Computed values

formula  case  functional  result
the reactant complex of the gas-phase ligand exchange BBr2CH3 + Al(CH3)3 → BBr(CH3)2 + Al(CH3)2Br  singlet  ωB97X-D3(BJ)  d(B–Br) for the bond broken by the reaction 2.02 Å; Mayer bond order (MBO) of the B–Br bond cleaved during the reaction 1.15; d(Al–C) for the bond broken by the reaction 2.16 Å; Mayer bond order (MBO) of the Al–C bond cleaved during the reaction 0.40; separation of the boron and carbon atoms between which the reaction forms a bond 1.69 Å; B-C Mayer bond order (bond formed by the reaction) 0.93
the gas-phase protolysis BBr(OH)2 + H2O → B(OH)3 + HBr  -  ωB97X-D3(BJ)  d(B-Br) for the reacting bond of reactant 1 1.96 Å; B–Br Mayer bond order in the first reactant (reacting bond) 1.19; Hirshfeld partial charge on the B atom of the first reactant 0.26 e; reacting H-O bond distance in reactant 2 0.96 Å; BO_Mayer(H–O) of the reacting bond in reactant 2 1.00